Computed values

Compound; System; Functional; Ta-O Wiberg bond order (bond to the leaving group); IAO charge on the central Ta atom [e]; Intrinsic atomic orbital (IAO) charge of the departing oxygen [e]
the second transition state in the aqueous cleavage of the Ta-O bond of TaO(OH)2-OTaO(OH)2 (a cluster model of Ta2O5) by HF; "6 further explicit waters, etchant at 1 mol/L, a path on which the metal first binds the new group; at this point: H transfer"; ωB97M-V/SMD//B3LYP-D4; 0.65; 2.04; -0.84